{"compound": "BaWF7", "space_group": "P21/c", "method": "r²SCAN+U", "hole effective mass m_h* at 13° from the (001) normal [mₑ]": 36}
{"compound": "Rb5CmO4", "space_group": "Pmmn, No. 59", "method": "r²SCAN+rVV10", "a-axis hole mass m_h,a [mₑ]": 9.7, "hole effective mass along the c axis [mₑ]": 10}